[DFT (r2SCAN)] NiSc₆Te₂ (P-62m, hexagonal), (10-10) facet: adsorption energy of intact CH₄ (r²SCAN) = -0.11 eV
[DFT (r2SCAN)] B₂LaRu₂ (Fddd, orthorhombic), (111) facet (remark: on (111), C next to La and Ru, H to B and Ru): dissociative chemisorption energy of CH₄ with fragments on neighbouring sites at the r²SCAN level = -0.61 eV
[DFT (r2SCAN)] Al₃Ni₅ (Cmmm, orthorhombic): modulus of elasticity in shear = 86 GPa, Young's modulus = 223 GPa [expt.: Young's modulus 196 GPa]
[BEEF-vdW, on RPBE's structures] B₂W₃ (P4/mbm, tetragonal), (201) facet: E_ads(H) from BEEF-vdW = -0.59 eV
[DFT (r2SCAN)] C₂UZr (R-3m, rhombohedral), native C interstitial (Cᵢ): binding energy for single-C insertion = -1.60 eV, effective volume of one added carbon atom = 8.5 Å³, total magnetic moment of the cell with one extra C atom relative to the pristine cell = 1.79 μB
[DFT (r2SCAN)] Co24Ni5 (I-43m): theoretical band gap Eg = 0.00 eV
[DFT (r2SCAN)] O₈SnTi₃ (P-42₁m, tetragonal): mass density = 4.99 g/cm3, formation energy with respect to competing phases = 29 meV/atom, cohesive energy = 6.27 eV atom⁻¹
[DFT (r2SCAN)] CaO₃Pb (P-1, triclinic), (111) facet: surface formation energy = 0.69 J m⁻²